First-principles data

[r2SCAN meta-GGA] Y2Si2O7(100) surface [Pnma, #62], terminated by 2 O over Si: Δz of surface O (positive away from the slab center) = -0.12 Å
[r2SCAN meta-GGA] Ba3Ga10GeO20(100) surface [C2/m, #12], terminated by 2 O over Ba: Δz of surface O (positive away from the slab center) = -0.43 Å
[r²SCAN+rVV10] CaBi2O4 [R-3m], (0001) surface, ending in Bi over O: Δz of surface Bi (positive away from the slab center) = 0.00 Å
[r2SCAN meta-GGA] Ca(N3)2(001) surface [Fddd, #70], terminated by a half-occupied layer of N over Ca: Δz of surface N (positive away from the slab center) = 0.01 Å